DFT results

1. initially clean amorphous Al2O3 with 9.9 O atoms per nm² each replaced by 2 F, reaction O(surface) + F2(g) → 2 F(surface) + 1/2 O2(g), 1.11 nm² cell: RPBE//r²SCAN+rVV10 (remark: not checked against measurements; a rebuilt layer, which a real surface needn't reach; one patch of a glass that a learned potential made; the slab may be too thin) mean differential reaction energy over the range from zero to this coverage -4.41 eV
2. monoclinic (P21/c) Hf0.5Zr0.5O2 with Mn on 6.25% of the cation sites and compensating vacancies on 3.12% of the O sites, stress-free, one quasi-random Hf15Zr15Mn2O62 cell: r²SCAN+rVV10 cell angle beta 99.4 deg, cell volume normalized per cation site 34.66 Å^3, net spin magnetization per simulation cell (FM initial moments) 10 μ_B
3. H-transfer step from adsorbed CCH2OH to the Ru(0001) surface, CCH2OH* → CCHOH* + H*: harmonic transition-state theory on rev-vdW-DF2 (remark: this method missed its lab check on barriers) log₁₀ of the forward rate constant kf (s⁻¹) at 200 °C 12.8, log₁₀ of the forward rate constant kf (s⁻¹) at 300 °C 12.9, log₁₀ of the forward rate constant kf (s⁻¹) at 400 °C 12.9, log10 of the reverse rate coefficient in s⁻¹ per surface site at 300 °C, for unit coverages of the reacting species 7.7
4. inward diffusion of H at the Si-terminated NiSi2(111) surface, the most weakly bound atom of an adsorbed layer of 9.8 H atoms/nm² (5 per cell), with the others left on the surface, from its most stable site on the surface to that up to 2.58 Å deep: RPBE on rescaled rev-vdW-DF2 geometries (remark: not checked against measurements) overall energy barrier without zero-point correction 1.35 eV
5. bare TiSi2 (C54) (001), reaction Si(nPr)(OMe)3 → Si(nPr)(OMe)2* + OMe* (Si(nPr)(OMe)3 = trimethoxy(propyl)silane), 1.57 nm² cell, gas at 10 Pa: transition-state theory on optB88-vdW//r²SCAN+rVV10 (remark: r2SCAN+rVV10 missed its lab check on sticking probabilities; a lower, reacted state exists; includes a rearrangement of the surface; the slab has a lower form) Arrhenius activation energy referenced to the adsorbed state at 250 °C 0.10 eV, decadic logarithm of the rate coefficient in s⁻¹ for reaction out of the adsorbed state at 250 °C 10.9, log10(forward TOF / s⁻¹) at 250 °C, without the back reaction 4.3
6. (111)-oriented Si slab terminated with one H per top atom and then given 2.6 F-for-H substitutions per nm², recoil ejection of F from the surface, kick along the outward normal to the F atom, which has 1 F-Si bond to the surface and is outermost, 1.15 nm² cell at 0 K, one trajectory after a recoil of 6.659 eV: r²SCAN molecular dynamics atomic-sphere-projected spin magnetic moment of the fluorine at 6.87 fs into the trajectory 0.00 μ_B, atomic-sphere-projected spin magnetic moment of the fluorine at 15.18 fs into the trajectory 0.00 μ_B, atomic-sphere-projected spin magnetic moment of the fluorine at 24.18 fs into the trajectory 0.00 μ_B, atomic-sphere-projected spin magnetic moment of the fluorine at 36.18 fs into the trajectory 0.46 μ_B, atomic-sphere-projected spin magnetic moment of the fluorine at 51.18 fs into the trajectory 0.51 μ_B, atomic-sphere-projected spin magnetic moment of the fluorine at 67.68 fs into the trajectory 0.54 μ_B
7. gas-phase dissociative ionization e⁻ + MgCl(SMe) → MgCl + SMe⁺ + 2 e⁻: r²SCAN-D4//ωB97X-D3(BJ) (remark: not checked against measurements) Eth (thermochemical, 0 K) 12.09 eV
8. amorphous In-Ga-Zn-O (In:Ga:Zn = 1:3:6), Ga atom (neighbours O at 1.84, 1.85 and 1.93 Å; nearest metal Zn at 2.97 Å; 1.85 Å from the defect) with the most spin in its sphere at an O vacancy (charge +1; the missing O was bonded to 2 Ga and 2 Zn; nearest metals Ga at 1.9 Å, Zn at 2.4 Å, Zn at 2.4 Å, Ga at 2.7 Å and Ga at 3.5 Å): HSE06 on r²SCAN geometries (remark: a learned potential made the glass; this form is never the stable one in HSE06) l = 0 component of the spin population in the atom's PAW augmentation sphere 0.131 electrons, p-orbital spin population in the atom's PAW sphere 0.115 electrons, net spin of d character in the atom's projector augmented-wave sphere 0.007 electrons
9. amorphous HfO2 surface with an OH density of 6.7 nm⁻², reaction [C2H5O]* + Ru(EtCp)2 → EtCp* + [C2H5O]Ru(EtCp) (Ru(EtCp)2 = bis(ethylcyclopentadienyl)ruthenium) at a full inhibitor layer of ethanol (bound by EtOH + OH* → C2H5O* + H2O; 5.9 per nm²), 1.19 nm² cell, gas at 10 Pa: transition-state theory on r²SCAN+rVV10 (remark: not checked against measurements; an inhibitor lifts off the surface, over an unknown barrier; from a constrained structure, not a true saddle; one patch of a glass that a learned potential made; with estimated vibrations) Arrhenius activation energy referenced to the adsorbed state at 250 °C 4.81 eV, log10 of the forward prefactor in s⁻¹ at 250 °C, with the adsorbed state as the initial state 12.5, decadic logarithm of the rate coefficient in s⁻¹ for reaction out of the adsorbed state at 250 °C -33.9, log10 of the reaction probability at 250 °C -45.7
10. polar orthorhombic (Pca21) HfO2 with Al on 6.25% of the cation sites and compensating vacancies on 1.56% of the O sites, (001) film at -2% biaxial strain, one quasi-random Hf30Al2O63 cell, single domain, axis 1 the long one and 3 along the polarization as counted from fluorite: r²SCAN+rVV10 (remark: not checked against measurements) piezoelectric strain coefficient d33,f of a clamped thin film, normal to the film plane -1.14 pm/V
11. α-cristobalite SiO2(101) with 4.9 Si-H per nm², etch step (*O)3SiH + HF(g) + HF(g) → (*O)3SiF + HF(g) + H2(g) (HF replacing H, with a second HF as the proton's relay), 1.63 nm² cell: HSE06-D3(BJ)//r²SCAN+rVV10 with a ωB97M-V cluster correction (remark: not checked against measurements) total adsorption energy of the two co-adsorbed reactants (negative for exothermic adsorption) -0.62 eV, overall reaction energy (isolated reactants to isolated products) -1.41 eV, reaction energy from separated reactants to adsorbed products -1.72 eV, energy to remove the two co-adsorbed product molecules to the gas phase 0.31 eV
12. amorphous In-Ga-Zn-O (In:Ga:Zn = 1:4:1), Ga atom (bonded to 4 O; 3.35 Å from the defect) at interstitial H (charge +1; as a hydroxyl; nearest metals Ga at 2.5 Å, Zn at 2.5 Å, In at 3.0 Å, Ga at 3.4 Å and In at 3.4 Å): r2SCAN meta-GGA (remark: such values missed their lab check; a learned potential made the glass) nuclear quadrupole coupling constant C_Q of ⁷¹Ga 19.7 MHz, asymmetry parameter of the nuclear quadrupole interaction 0.09
13. gas-phase protolysis RhCp(CO)2 + HCOOH → Rh(HCOO)(CO)2 + CpH: ωB97X-D3(BJ) length of the reacting Rh–C bond in the first reactant 2.23 angstrom, first-reactant Mayer bond order for the Rh–C bond that undergoes reaction 1.68, Rh partial charge in the first reactant (Hirshfeld scheme) 0.21 e, bond distance d(H–O) (reactant 2, reacting bond) 0.97 angstrom, Mayer bond index for the H-O bond that reacts in the second reactant 0.95
14. amorphous InGaZnO4, O atom (bonded to 3 In and 1 Zn at 1.99 to 2.38 Å), defect-free, quenched sample 6: HSE06 on r²SCAN geometries (remark: such values missed their lab check; a learned potential made the glass) NQCC C_Q for ¹⁷O -3.17 MHz
15. single gas-phase pair of neutral Mn and Sr atoms, lowest electronic state found, head-on collision, by centre-of-mass energy: scalar-relativistic LDA (remark: not checked against measurements) apsis of the collision at 1 eV 1.894 angstrom, apsis of the collision at 3 eV 1.714 angstrom, apsis of the collision at 10 eV 1.491 angstrom, apsis of the collision at 30 eV 1.269 angstrom, apsis of the collision at 100 eV 1.018 angstrom, apsis of the collision at 300 eV 0.801 angstrom
16. Ni(CO)2–NiSi(010) adsorption system (nickel/silicon surface termination, Miller indices in the b < a < c setting): r²SCAN+rVV10//rev-vdW-DF2 (remark: the same calculation in rev-vdW-DF2 missed its lab check) formation energy referenced to solid Ni and gas-phase CH4, H2O and H2 2.79 eV
17. Zn/Si co-substituted wurtzite AlN with cation-site fractions of 16.7% Zn and 16.7% Si, (0001) film at 0% biaxial strain, one quasi-random Al32Zn8Si8N48 cell, single domain: DFT (PBEsol) (remark: not checked against measurements) piezoelectric tensor element e33 1.26 C m⁻², piezoelectric tensor element e31 -0.56 C m⁻², piezoelectric tensor element e15 -0.34 C m⁻², effective piezoelectric stress coefficient e31,f of a clamped film -0.93 C m⁻²
18. amorphous In-Ga-Zn-O (In:Ga:Zn = 5:1:6), Ga atom (neighbours O at 1.82, 1.83, 1.87 and 1.89 Å; nearest metal Zn at 2.93 Å), defect-free, quenched sample 1: HSE06 ΔSCF on r²SCAN geometries (remark: not checked against measurements; a learned potential made the glass) Ga 2p XPS binding energy shift vs. the mean over Ga atoms in the defect-free film 0.15 eV
19. gas-phase reaction Ir(acac) + CH3OH → IrH(CH3O)(acac), acac: acetylacetonate: transition-state theory with Eckart tunneling on ωB97M-V//ωB97X-D3(BJ) (remark: this method missed its lab check on rates; in ωB97M-V at 300 °C it's limited by collisions, so only an upper bound; overstated, as the saddle lies below the reactants; may be far slower at low pressure) base-10 logarithm of the high-pressure-limit probability of reaction per collision at 100 °C 0.0, base-10 logarithm of the high-pressure-limit probability of reaction per collision at 200 °C 0.0, base-10 logarithm of the high-pressure-limit probability of reaction per collision at 300 °C -0.1, base-10 logarithm of the high-pressure-limit probability of reaction per collision at 400 °C -0.4
20. zinc-blende GaP (space group F-43m), O_P center, charge 0, spin 1/2, about C3v symmetry, nucleus: P with 4 Ga at 2.35 to 2.36 Å, 2.36 Å from the atom with the most spin, mean of 3 alike: DD-PBE0 on HSE06 geometries ∫(ρ↑ − ρ↓) dV over the atom's Voronoi cell 0.051 electrons
21. epsilon1-Cu3Ge (space group Pmmn), (110) top surface, current along [001], single crystal with fully diffuse surfaces, with the a axis shorter than b: r²SCAN + a Boltzmann size-effect model (remark: not checked against measurements; its bulk resistivity comes from a calculation that missed its lab check) resistivity at 295 K for a film thickness of 5 nm 21.0 micro-ohm cm, resistivity at 295 K for a film thickness of 10 nm 15.2 micro-ohm cm, resistivity at 295 K for a film thickness of 20 nm 12.1 micro-ohm cm
22. unimolecular decomposition of ScCl3(AsH3)(g) to ScCl2(AsH3)(g) and Cl(g): CCSD(T)//ωB97X-D3(BJ) (remark: not checked against measurements) dissociation energy at 0 K 5.51 eV
23. Zn(acac) adsorbed on Pt(111), acac: acetylacetonate: rev-vdW-DF2 shortest Zn–Pt bond length between adsorbate and surface 2.58 angstrom, shortest C–Pt bond length between adsorbate and surface 2.19 angstrom, maximum C–C bond distance in the adsorbate 1.50 angstrom, d_Zn–O of the adsorbed species 2.06 angstrom, d_C–O of the adsorbed species 1.26 angstrom
24. surface step NH3* + F* → NH2* + HF* on the Al/Ir-terminated (110) face of IrAl: harmonic transition-state theory on r²SCAN+rVV10//rev-vdW-DF2 (remark: the same calculation in rev-vdW-DF2 missed its lab check on barriers) log10 of the reverse rate coefficient in s⁻¹ per surface site at 300 °C, for unit coverages of the reacting species 9.7